Simulation summary

According to HSE06, the neutral bromine vacancy in RhNaRb2Br6 (P-3m1) (vs. pure elements, 30 atoms/cell) (remark: doubtful: it includes the strain energy of another functional's geometry) has a formation energy of 1.67 eV.
At the BEEF-vdW level, a neutral gold antisite on the indium site (next to 1 Ag, 1 Au, 3 In and 4 Ni) in In6AgAuNi4 (P2/m) (vs. pure elements, 36 atoms/cell) (remark: doubtful: it includes the strain energy of another functional's geometry) shows a formation energy of 0.19 eV.
At the r2SCAN+SOC level, a neutral calcium antisite on the ruthenium site in Ga4Ru4Ca3 (I-43m) (vs. pure elements, 33 atoms/cell) (remark: doubtful: it includes the strain energy of another functional's geometry) shows a formation energy of 1.48 eV.
At the r2SCAN level, the neutral nitrogen vacancy (site 3 of 8) in Al5GaIn2N8 (Cm) (vs. pure elements, 32 atoms/cell) shows a formation energy of 4.77 eV.
According to PBEsol, a neutral antimony antisite on the tellurium site in Ba4SbTe2Br (I4/mmm) (vs. pure elements, 40 atoms/cell) has a formation energy of 2.09 eV.
At the HSE06 level, a neutral molybdenum antisite on the tantalum site in Mo3W4Ta (Pmmm) (vs. pure elements, 32 atoms/cell) (remark: doubtful: it includes the strain energy of another functional's geometry) shows a formation energy of 0.34 eV.
According to r2SCAN+D4, a neutral cesium antisite on the gold site in AuCsTe (Pmma) (vs. pure elements, 24 atoms/cell) has a formation energy of -0.39 eV.
According to PBEsol, the neutral tantalum vacancy in Ru3Ta2 (I4/mmm) (ruthenium-rich, 25 atoms/cell) has a formation energy of 2.44 eV.
According to SevenNet-l3i5 (machine-learned potential), a neutral N vacancy (site 2 of 2) in Hf8Ga2C3N3 (P-3m1) (48-atom cell, from the pure elements) has a formation energy of 3.47 eV.
At the PBEsol level, a neutral hafnium antisite on the platinum site in Pd2PtHf (P4/mmm) (vs. pure elements, 32 atoms/cell) shows a formation energy of 2.73 eV.
According to PBEsol, a neutral tin antisite on the vanadium site in SnV4Ta3 (P4/mmm) (vs. pure elements, 32 atoms/cell) has a formation energy of 1.03 eV.
At the r2SCAN level, a neutral aluminum antisite on the manganese site in Al2MnTi (P4/mmm) (vs. pure elements, 32 atoms/cell) shows a formation energy of 0.39 eV.
At the PBEsol level, the neutral titanium vacancy in AlNi2Ti (P63/mmc) (vs. pure elements, 32 atoms/cell) shows a formation energy of 4.08 eV.
At the r2SCAN+rVV10 level, a neutral iron interstitial in FeMgRb2H6 (P-3m1) (vs. pure elements, 60 atoms/cell) (remark: doubtful: it includes the strain energy of another functional's geometry) shows a formation energy of 3.66 eV.
At the r2SCAN+SOC level, a neutral Cu vacancy in CaYCu2Ge2 (P-3m1) (24-atom cell, from the pure elements) (remark: doubtful: it includes the strain energy of another functional's geometry) shows a formation energy of 0.97 eV.
According to PET-OMat-S (machine-learned potential), a neutral Pd vacancy (site 2 of 2) in Ca5Pd2Ge (Fmmm) (32-atom cell, from the pure elements) (remark: doubtful: a label or description may not fit the structure that was computed) has a formation energy of 1.78 eV.
At the rVV10 level, a neutral antimony antisite on the hafnium site in HfSbSe4 (C2/m) (vs. pure elements, 36 atoms/cell) shows a formation energy of 3.47 eV.
According to optPBE-vdW, a neutral calcium antisite on the indium site (5-fold site) in GaIn3Zn4Ca2 (P-4m2) (vs. pure elements, 30 atoms/cell) (remark: doubtful: it includes the strain energy of another functional's geometry) has a formation energy of 0.25 eV.
At the HSE06 level, a neutral yttrium interstitial in Y8As3Te4Se (R-3m) (vs. pure elements, 32 atoms/cell) (remark: doubtful: it includes the strain energy of another functional's geometry) shows a formation energy of 4.84 eV.
According to r2SCAN, a neutral Xe interstitial in BeAl2Te4 (I-4) (35-atom cell, from the pure elements) has a formation energy of 5.13 eV.
According to r2SCAN, a neutral La vacancy (next to 3 Sb and 3 Te) in La6BiSb3Te2 (P-1) (36-atom cell, from the pure elements) has a formation energy of 3.06 eV.
At the HSE06 level, a neutral molybdenum antisite on the titanium site in RuMoTi2 (P4/mmm) (vs. pure elements, 32 atoms/cell) (remark: doubtful: it includes the strain energy of another functional's geometry) shows a formation energy of 0.30 eV.
According to PET-OMat-S (machine-learned potential), the neutral barium vacancy in SnCuBa (P-6m2) (vs. pure elements, 24 atoms/cell) has a formation energy of 2.83 eV.
According to LDA, a neutral zinc antisite on the magnesium site in SnZnMgO4 (Imma) (vs. pure elements, 28 atoms/cell) (remark: doubtful: it includes the strain energy of another functional's geometry) has a formation energy of 2.58 eV.
According to HSE06, a neutral silver antisite on the indium site in Sn2InAg5Au4 (P3m1) (vs. pure elements, 48 atoms/cell) (remark: doubtful: it includes the strain energy of another functional's geometry) has a formation energy of -0.21 eV.
According to HSE06, the neutral lanthanum vacancy in lanthanum yttrium oxide (LaYO3) (P-6m2) (vs. pure elements, 45 atoms/cell) (remark: doubtful: it includes the strain energy of another functional's geometry) has a formation energy of 12.33 eV.
According to r2SCAN, the neutral aluminum vacancy (next to 5 Ag and 7 Al) in Al5Ag3 (P2/m) (silver-rich, 32 atoms/cell) has a formation energy of 0.79 eV.
According to r2SCAN, the neutral antimony vacancy (site 1 of 2) in Ca8Sb5Te (I-4) (vs. pure elements, 28 atoms/cell) has a formation energy of 1.65 eV.
At the PBEsol level, a neutral germanium antisite on the cobalt site in Ga3Co3Ge (R-3m) (vs. pure elements, 28 atoms/cell) shows a formation energy of 2.55 eV.
According to SevenNet-l3i5 (machine-learned potential), a neutral Hf vacancy (site 2 of 2) in Hf4ZnInC2 (P-6m2) (32-atom cell, from the pure elements) has a formation energy of 3.83 eV.
According to HSE06, a neutral hydrogen interstitial defect in Ga2ZnBa8 (P-1) (vs. pure elements, 33 atoms/cell) (remark: doubtful: it includes the strain energy of another functional's geometry) has a formation energy of -0.77 eV.
According to HSE06, a neutral aluminum antisite on the molybdenum site in Al4Ir5Mo (P4/mmm) (vs. pure elements, 40 atoms/cell) (remark: doubtful: it includes the strain energy of another functional's geometry) has a formation energy of -0.20 eV.